First-principles data

Formula  Space group  Case  Method  Remark  Result  expt.
ZnInAlS4  #160  -  HSE06@PBE  -  calculated largest energy gap near the Fermi level 2.280 eV; calculated highest occupied to lowest unoccupied eigenvalue gap 2.280 eV  -
ordered Ga0.2Al0.8As  #82  -  PBEsol  without LO-TO splitting  highest-frequency Γ mode without LO–TO splitting 354 cm^-1  -
ZnLa2O4  #139  -  PBEsol  doubtful  directionally averaged hole effective mass (harmonic mean) 0.671 mₑ  -
CdSe(1 1 0) surface  #225  8.0 Å thick film  RPBE  -  electron affinity χ 4.76 eV  CdSe (hexagonal, P63mc): electron affinity = 4.95 eV
AuSn3  P4/mmm  -  LDA  -  calculated bandgap energy 0.00 eV  -
Ge3SSeTe  P3m1  neutral S-on-Te antisite, 24-atom cell, from the pure elements  LDA  doubtful: it includes the strain energy of another functional's geometry  energy of formation -0.41 eV  -
LuYO3  P3m1  Ba substituting for Lu, under +1% of biaxial strain in the (0001) plane, 1 in 6  PBEsol  -  cell parameter a 3.619 angstrom; c lattice constant 5.845 angstrom; mean distance between the dopant and its 4 nearest neighbours 2.523 angstrom; atomic volume change ΔΩ/Ω_0 3.406 %  -
In2CS  #160  -  PBE  -  C44 19.32 GPa  -
RuCuAl4  R-3m  neutral Cu-on-Ru antisite, 24-atom cell  PBEsol  -  near-Fermi-level density of states (DOS, window half-width ≈ 0.4 eV) 0.391 states/eV per atom  -
Ba2ZrSnO6  #123  N_{O} center (next to 2 Sn), 16.7% N doping  PBEsol  -  net spin magnetic moment per cell 1 μ_B; maximum spin magnetic moment on a single atom 0.546 μ_B  -
ordered AlP0.25As0.75  #38  V_{Al}^{0} center (next to 3 As and 1 P), supercell of 32 atoms  PBE+D3(BJ)  -  calculated largest energy gap near the Fermi level 1.004 eV; calculated highest occupied to lowest unoccupied eigenvalue gap 0.000 eV  -
ZrWTe8(1 1 0) surface  #89  18.3 Å thick film  MACE-MPA-0 (machine-learned potential)  -  surface energy per unit area 0.13 J/m2  -